First-principles data

- monoclinic HfO<sub>2</sub>, pair made of hydrogen in an interstitial position and hydrogen in an interstitial position, spin-1/2 center with charge -1 and approximate inversion symmetry (C<sub>i</sub>): r²SCAN on HSE06 geometries (remark: this charge is never the stable one) net spin on all the H atoms 0.40 electrons, net spin on all the Hf atoms 0.38 electrons, net spin on all the O atoms 0.22 electrons
- Si<sub>2</sub>N<sub>2</sub>O in Cmc2<sub>1</sub>, #36, pair made of antisite oxygen on the nitrogen sublattice and hydrogen in an interstitial position, charge state -1, total spin 1/2, approximate point group C1: DD-PBE0 on HSE06 geometries (remark: this charge is never the stable one) net spin on all the H atoms 0.08 electrons, net spin on all the N atoms 0.18 electrons, net spin on all the O atoms 0.22 electrons, net spin on all the Si atoms 0.51 electrons